When initially bare Al(100), after adsorbing 9.4 O per nm² (1.27 nm² cell) is calculated with RPBE//r2SCAN+rVV10 (remark: a rebuilt layer, which a real surface needn't reach; r2SCAN+rVV10 missed its lab check on level shifts), the work function Φ is 3.67 eV and the work function change relative to the unmodified surface is -0.57 eV.
When a surface Hf atom (bonded to 5 O, and to S of the adsorbate; 0.8 Å below the adsorbate-free surface's top heavy atom) beside intact adsorbed EtSH on clean (001) face of HfO<sub>2</sub> in the monoclinic phase (coverage 0.95 per nm²) is calculated with HSE06 ΔSCF on r2SCAN+rVV10 geometries (remark: its lab check passed, but had no case like this; the surface is metastable, as it has a lower form; its calibration, in a metal, may not carry over; at best metastable, as a reacted form is lower; less sure for a transition metal in a compound), the Hf 4f7/2 binding energy (referenced to the vacuum level of the adsorbate-free surface, calibrated to one measured line) is 22.04 eV.
We ran B2GP-PLYP-D3(BJ)//ωB97X-D3(BJ) on the reaction BCl<sub>3</sub>(OH<sub>2</sub>)(g) + e⁻ → BCl<sub>3</sub>(g) + H<sub>2</sub>O⁺(g) + 2e⁻ (remark: not checked against measurements) and found that its minimum energy thermochemically required for the reaction at 0 K is 12.65 eV.
We ran PBE0-D3(BJ)/SMD//B3LYP-D4 on the aqueous cleavage of the Si-Si bond of SiH2(OH)-SiH2BH3⁻ (a cluster model of boron-doped silicon) by F⁻ (3 further explicit waters, etchant at 1 mol/L, associative path) (remark: this method missed its lab check; continuum solvation is poor at so high a charge) and found that its G<sub>rel</sub> of the reactant complex (RC) at 25 °C, with the infinitely separated reactants set to zero is 26.5 kJ/mol, its G(TS1) − G(separated reactants) for Si–F formation at 25 °C is 74.9 kJ/mol, its Gibbs energy of the addition intermediate at 25 °C measured from the isolated reactants is 57.4 kJ/mol, its free energy of the second transition state (Si–Si bond breaking, 2 hydrogen transfers) with respect to the isolated reactants at 25 °C is 127.7 kJ/mol and its ΔG<sub>PC</sub> relative to isolated reactants (T = 25 °C) is -48.0 kJ/mol.
When polar orthorhombic (Pca21) Hf0.5Zr0.5O2 ((011) film at -1% biaxial strain, one quasi-random Hf16Zr16O64 cell) is calculated with r2SCAN+rVV10, the density ρ is 8.362 g/cm³ and the effective IR-active phonon frequency is 318 cm-1.
We ran rev-vdW-DF2 on CH<sub>3</sub>CH<sub>2</sub>CH<sub>2</sub>CH<sub>3</sub> adsorbate on Al-terminated γ-TiAl (110) (remark: this method missed its lab check on binding energies) and found that its harmonic-oscillator adsorption free energy at 10 Pa, 200 °C is 0.77 eV, its harmonic-oscillator adsorption free energy at 10 Pa, 300 °C is 0.99 eV and its harmonic-oscillator adsorption free energy at 10 Pa, 400 °C is 1.21 eV.
When HCHO on Al-terminated RuAl(100) is calculated with RPBE//rev-vdW-DF2 (remark: the same calculation in rev-vdW-DF2 missed its lab check), the binding energy to the surface (negative if bound) is -1.42 eV and the formation energy referenced to gas-phase CH<sub>4</sub>, H<sub>2</sub>O and H<sub>2</sub> is 0.95 eV.
When a Zn atom (bonded to 4 O; 2.90 Å from the defect) at interstitial H (charge -1; as a hydroxyl; nearest metals Zn at 2.4 Å, In at 2.5 Å, Zn at 2.7 Å, Zn at 2.7 Å and In at 2.9 Å) in amorphous In-Ga-Zn oxide (In:Ga:Zn = 2:1:2) is calculated with r²SCAN (remark: such values missed their lab check; a learned potential made the glass; metals trap two of the electrons, and in HSE06 such forms are almost never as stable as charge +1; includes a lasting rearrangement of the glass), the ⁶⁷Zn quadrupolar coupling constant C_Q is -9.6 MHz and the quadrupole asymmetry parameter η is 0.12.